complex of one nitrogen vacancy and 2 hydrogen atoms near the interface of Al₂O₃ on GaN(0001), 6.2 Å inside GaN from interface 2, Al₂O₃/GaN on the (0001̄) N face | r2SCAN (remark: one site in one model; shallow levels aren't counted; the passivant doesn't stay bonded at the defect) | thermodynamically stable charge state for EF at the GaN valence band maximum: 3 e | equilibrium charge state with EF at the conduction band edge of GaN: 1 e